Computed values

Ag2CuSn (space group P21/m)
functional: DFT (PBEsol)
density of states within about 0.2 eV of the Fermi level: 0.249 states/eV per atom